{"compound": "SSeZr", "space_group": "No. 187", "system": "keeping the MoSSe lattice", "measured": "SSeZr (P-3m1): band gap 1.46 eV (single crystal, n-type, approximate)", "method": "GFN1-xTB (tight binding)", "remark": "doubtful: it relaxed to a cell whose proportions differ from the given one's by over 8%", "computed band gap [eV]": 0.27}